First-principles data

According to HSEsol, a (001)-oriented Rh5NiIn6 surface (space group P2/m) (13.7 Å thick layer) (remark: doubtful: it includes the strain energy of another functional's geometry) has a surface energy of 1.38 J/m2.
At the SOGGA level, the (110) surface of Au3Ag2In2 (space group C2/m) (7.6 Å film) (remark: doubtful: it includes the strain energy of another functional's geometry) shows a surface energy of 1.10 J/m2.
At the PET-OMat-S (machine-learned potential) level, the (11-20) surface of MgScS2 (space group R-3m) (5.4 Å film) shows a surface energy of 0.98 J/m2.
At the BLYP level, a (11-20)-oriented K2Na2HgAs2 surface (space group R-3m) (8.0 Å thick layer) (remark: doubtful: it includes the strain energy of another functional's geometry) shows a surface energy of 0.28 J/m2.
According to r2SCAN meta-GGA, a (110)-oriented WCr4 surface (space group I4/m) (13.7 Å thick layer) has a surface energy of 3.71 J/m2.
According to r2SCAN meta-GGA, the (100) surface of Y2RhSi2 (space group P4/mbm) (13.0 Å film) has a surface energy of 1.57 J/m2.
According to HSE06 hybrid DFT, a (001)-oriented EuGa surface (space group C2/m) (15.7 Å thick layer) (remark: doubtful: it includes the strain energy of another functional's geometry) has a surface energy of 0.46 J/m2.
According to PET-MAD-S 1.6 (machine-learned potential), a (001)-oriented Ca2NF surface (space group Fd-3m) (7.4 Å thick layer) has a surface energy of 0.70 J/m2.